Calculated properties

Crystal  Space group  Case  Method  Remark  Average electron effective mass [mₑ]
tetragonal BaO6SrTi2  P4/mmm  in the unit cell of BaSrHf2O6  revPBE  -  0.66
monoclinic Al5InN6  P2/m  -  PBEsol  doubtful  0.37